DFT (r2SCAN) predicts that Cd₂MgO₄Zn in No. 36 has a mean interatomic distance between cadmium and its 4 nearest neighbouring atoms of 2.206 Å.